Formula & Symmetry & Functional & Result \\
\hline
Ir3Ni2 & C2/m & PBEsol & shortest interatomic distance d$_{min}$ 2.526 Å \\
Zr$_{3}$CN$_{2}$ & I4/mmm, #139 & PBEsol & density of states within about 0.2 eV of the Fermi energy 0.260 states/eV per atom \\